First-principles data

Within DFT-HSE06, the Mg(Si)-Si(N) associate in β-trisilicon tetranitride (3-fold Si-coordinated N site, mean distance 1.73 Å, total magnetic moment 1 μB for q = 0 and 0 μB for q = -1, metastable configuration for q = -1) is found to have an acceptor level (0/1-) above Ev of 3.87 eV and an acceptor level (0/1-) below Ec of 1.90 eV.
Within HISS, a Sc(Al) center in sapphire (aluminum(III) oxide) (overall spin moment 1 μB when the defect charge is +1, 0 μB when it is 0) (remark: this method missed its lab check) is found to have a donor level (1+/0) above Ev of 0.59 eV and a donor level (1+/0) below Ec of 8.85 eV.
A Bi(Zr) center in monoclinic zirconium(IV) oxide (overall spin moment 1 μB when the defect charge is 0, 0 μB when it is -1) was studied in DD-r2SCAN (remark: one charge is never the lowest (negative U)), where its acceptor level (0/1-) above Ev equals 2.23 eV and its acceptor level (0/1-) below Ec equals 3.78 eV.
The N(O)-V(O) associate in monoclinic hafnium(IV) oxide (4-fold Hf-coordinated O site (mean distance 2.20 Å) and 3-fold Hf-coordinated O site (mean distance 2.08 Å), total magnetic moment 0 μB for q = +1 and 1 μB for q = 0) was studied in DD-r2SCAN, where its donor level (1+/0) above Ev equals 4.48 eV and its donor level (1+/0) below Ec equals 2.10 eV.